Calculated properties

interstitial O near the interface of SiO2 on 4H-SiC(1-100), 1.8 Å into the 4H-SiC from interface 2, bonded to 1 C + 1 Si at charge +2, bonded to 3 Si at charge -2 by HSE06 (remark: one site in one model; one charge is only metastable; this method missed its lab check) => (+2/+1) charge transition level above the VBM of 4H-SiC -0.48 eV, E_CBM − ε(+2/+1) in 4H-SiC 3.61 eV, (+2/+1) charge transition level above the VBM of amorphous SiO₂ 2.02 eV, energy from the +2/+1 transition level up to the amorphous SiO₂ CBM 5.45 eV